Calculations on gaseous Ir(OH)3⁺ (doublet, cation of: trihydroxoiridium) with ωB97X-D3(BJ) yield an energy of zero-point vibrations of 1.161 eV, a lowest harmonic vibrational frequency of 159 cm⁻¹ and a highest vibrational frequency in the harmonic approximation of 3725 cm⁻¹.
With ωB97X-D3(BJ), we obtain for gaseous MoCl2(CO)3 (name: tricarbonyldichloromolybdenum) (remark: a ground state's spin is unsure) an energy of zero-point vibrations of 0.754 eV.
With ωB97X-D3(BJ), we obtain for gaseous Rh(iPr-amd)(CO)2 (name: dicarbonyl(N,N'-diisopropylacetamidinato)rhodium) an energy of zero-point vibrations of 7.168 eV.
Calculations on gaseous Al(MeCp)Me2⁺ (doublet, cation of: dimethyl(methylcyclopentadienyl)aluminium) with ωB97X-D3(BJ) yield an energy of zero-point vibrations of 4.978 eV.